We ran harmonic transition-state theory on r2SCAN+rVV10//rev-vdW-DF2 on the reaction AlHCl2* → AlCl2* + H* on Al/Cu-terminated η2-CuAl(001) (axes b < c < a) (remark: the same calculation in rev-vdW-DF2 missed its lab check on barriers) and found that its log10 of the forward rate coefficient in s⁻¹ at 200 °C is 5.7, its log10 of the forward rate coefficient in s⁻¹ at 300 °C is 7.0, its log10 of the forward rate coefficient in s⁻¹ at 400 °C is 7.9, its lg(k_rev/s⁻¹) at 300 °C, site-normalised, unit coverages is 9.6 and its log10 γ at 300 °C, γ = reaction probability per gas-surface collision is 0.0.

We ran DD-PBE0 on HSE06 geometries on the Cuᵢ–Sn_Hf center in m-hafnium(IV) oxide (charge +2, spin 1/2, about C1 symmetry, nucleus: Hf with 7 O at 2.04 to 2.23 Å and 1 Cu at 2.56 Å, 2.56 Å from the atom with the most spin) (remark: hardly checked against measurements for such a metal; the isotropic part lacks core polarization) and found that its A_iso(¹⁷⁷Hf) is -5.38 MHz and its ¹⁷⁷Hf anisotropic hyperfine parameter b (A∥ = a + 2b) is -0.31 MHz.